Q: What does DFT (r2SCAN) give for the (10-10) surface of FeGa2Al6 in P-62m?
A: The work function is 4.20 eV.